[r²SCAN] Be2Al2S5 (P1): high-frequency relative permittivity = 4.76, frequency of the lowest Γ-point optical mode = 161 cm⁻¹, maximum zone-center phonon frequency with LO-TO splitting = 625 cm⁻¹, average frequency of the IR-active modes = 354 cm⁻¹